r2SCAN gives Hg6SeTe5 [Pmm2] (remark: metallic, and in good metals electrons carry most of the heat; the lattice part leaves out scattering by electrons, so may be too high) a minimum optical phonon frequency ω_min at the Γ point (imaginary modes negative) of 13.47 cm-1, an average κ_L at room temperature of 0.587 W m-1 K-1 and an average lattice thermal conductivity of the isotopically pure crystal at room temperature of 0.588 W m-1 K-1.

r2SCAN predicts that RhTa [P4/mmm] (lattice fixed to that of VRh) (remark: without LO-TO splitting) has a maximum zone-center phonon frequency (no LO-TO splitting) of 279 cm-1.

rMS-RPBEl gives Ag2Pt [I4/mmm] a DOS within ~0.2 eV of E_F of 0.407 states/eV per atom and a mean magnitude of the group velocity on the Fermi surface of 8.332 10⁵ m/s.

GFN1-xTB (tight binding) gives Al5P2As3 [C2] a minimum optical phonon frequency ω_min at the Γ point (imaginary modes negative) of 95.99 cm-1.

DSH predicts that AgCaSeI [R-3m] has a computed lowest direct bandgap of 3.442 eV.

r2SCAN gives W4SiC2P [P-6m2] a DOS within ~0.2 eV of E_F of 0.516 states/eV per atom.

HSE12s+SOC predicts that Bi3AlIn2 [Cm] has a volume per atom of 29 Å^3/atom.

MACE-MPA-0 (machine-learned potential) gives AlAgSiO4 [I-4] a minimum optical phonon frequency ω_min at the Γ point (imaginary modes negative) of 55.61 cm-1.